Simulation summary

| Compound | Space group | Case | Functional | Result |
|---|---|---|---|---|
| SrCdIn2Sn | I4mm | - | SevenNet-0 (machine-learned potential) | lowest Γ-point phonon frequency excluding acoustic modes (imaginary reported as negative) 17.51 1/cm |
| Li2NaInCl6 | R3 | in the Li2AgInCl6 lattice | DFT-r2SCAN | lowest Γ-point phonon frequency excluding acoustic modes (imaginary reported as negative) 91.33 1/cm; relative permittivity εr (electronic contribution, averaged over directions) 2.907; mean long-wavelength refractive index 1.705; birefringence (ne − no) -0.007 |
| RuNi3 | I4/mmm | - | PET-OMat-S (machine-learned potential) | lowest Γ-point phonon frequency excluding acoustic modes (imaginary reported as negative) 190.2 1/cm |
| Cd2ZrO4 | Pbam | - | SevenNet-l3i5 (machine-learned potential) | lowest Γ-point phonon frequency excluding acoustic modes (imaginary reported as negative) 53.36 1/cm |
| ordered RhCd0.5Hg1.5 | Cmmm | ε_[010] = +1.5%, uniaxial | DFT-r2SCAN | lowest Γ-point phonon frequency excluding acoustic modes (imaginary reported as negative) 53.83 1/cm |
| Hf3O | R-3c | - | HISS | lowest Γ-point phonon frequency excluding acoustic modes (imaginary reported as negative) 101.6 1/cm |
| BaSr2ZnSi2O8 | P-3m1 | -1.5% biaxial strain in the (11-20) plane | DFT-r2SCAN | lowest Γ-point phonon frequency excluding acoustic modes (imaginary reported as negative) 39.73 1/cm; relative permittivity εr (electronic contribution, averaged over directions) 3.281; mean long-wavelength refractive index 1.812 |
| InTeS | Cmcm | 4.5 GPa | HISS | lowest Γ-point phonon frequency excluding acoustic modes (imaginary reported as negative) -40.64 1/cm |
| HfFeGa5 | P4/mmm | -3.6% uniaxial strain along [100] | DFT-PBEsol | lowest Γ-point phonon frequency excluding acoustic modes (imaginary reported as negative) 92.67 1/cm |
| Pt8NiPd | P4/m | +0.8% biaxial strain in the (001) plane | DFT-PBEsol | lowest Γ-point phonon frequency excluding acoustic modes (imaginary reported as negative) 81.05 1/cm |
| V2Ni | Fmmm | (010) biaxial strain, ε = +1% | DFT-HSE06 | lowest Γ-point phonon frequency excluding acoustic modes (imaginary reported as negative) 124.9 1/cm |
| Zr2Co2Ag | Immm | in the Zr2Co2Cu lattice | EAM (force field) | lowest Γ-point phonon frequency excluding acoustic modes (imaginary reported as negative) 42.53 1/cm |